Task: estimate the a learned potential, on a structure that it relaxed and DFT didn't result for Zr3C (R-3m, rhombohedral) (partner: Cu(111)).
Answer: interfacial work of adhesion to (111)-oriented copper, with both relaxation and energies from an ML potential rather than DFT 3.83 J m⁻²